Computed values

When Ti2VRu (P4/mmm) is calculated with r²SCAN, the nearest-neighbour Ti–Ru distance is 2.70 Å and the nearest-neighbour Ti–V distance is 2.70 Å.
We ran r²SCAN on ZnVTeO6 (C2/c) and found that its nearest-neighbour V–O distance is 1.87 Å, its nearest-neighbour Te–O distance is 1.91 Å and its nearest-neighbour Zn–O distance is 2.08 Å.
When orthorhombic sodium strontium bromide (NaSr3Br7) (Cmcm) is calculated with r2SCAN+rVV10, the nearest-neighbour Na–Br distance is 2.81 Å and the nearest-neighbour Sr–Br distance is 3.05 Å.
We ran r²SCAN on monoclinic Ba-Mg-Cu compound BaMg2Cu2 (C2/m) and found that its nearest-neighbour spacing d(Cu–Cu) is 2.52 Å, its nearest-neighbour Mg–Cu distance is 2.72 Å and its nearest-neighbour Ba–Cu distance is 3.15 Å.
When monoclinic molybdenum chromium carbide (Mo2Cr3C2) (C2/m) is calculated with r²SCAN, the nearest-neighbour Cr–C distance is 2.01 Å and the nearest-neighbour Mo–C distance is 2.26 Å.
We ran r²SCAN on monoclinic rubidium hydride (RbH5) (C2/m) and found that its nearest-neighbour spacing d(H–H) is 0.77 Å and its nearest-neighbour Rb–H distance is 2.76 Å.
We ran r²SCAN on orthorhombic Rh-Au-In compound Rh6AuIn5 (Cmmm) and found that its nearest-neighbour Rh–In distance is 2.73 Å and its nearest-neighbour Rh–Au distance is 2.80 Å.
When orthorhombic Rb2NaMoOF5 (Fmm2) is calculated with r2SCAN+U, the nearest-neighbour Mo–O distance is 1.80 Å, the nearest-neighbour Mo–F distance is 2.00 Å, the nearest-neighbour Na–F distance is 2.27 Å and the nearest-neighbour Rb–F distance is 2.97 Å.
When triclinic rubidium thallium sulfide (Rb4Tl2S5) (P-1) is calculated with r2SCAN+rVV10, the nearest-neighbour Tl–S distance is 2.45 Å and the nearest-neighbour Rb–S distance is 3.13 Å.
We ran r²SCAN on monoclinic strontium ruthenium gallium carbide (Sr2Ru2Ga2C) (C2/m) and found that its nearest-neighbour Ru–C distance is 1.85 Å, its nearest-neighbour Ru–Ga distance is 2.47 Å and its nearest-neighbour Sr–C distance is 2.90 Å.
We ran r2SCAN+U on monoclinic yttrium nickel protactinium oxide (YNi2PaO6) (P2_1/c) and found that its nearest-neighbour Ni–O distance is 1.97 Å, its nearest-neighbour Pa–O distance is 2.13 Å and its nearest-neighbour Y–O distance is 2.22 Å.
We ran r²SCAN on orthorhombic Sc-Mg-Ag compound ScMgAg4 (Cmmm) and found that its nearest-neighbour spacing d(Ag–Ag) is 2.87 Å, its nearest-neighbour Mg–Ag distance is 2.87 Å and its nearest-neighbour Sc–Ag distance is 2.87 Å.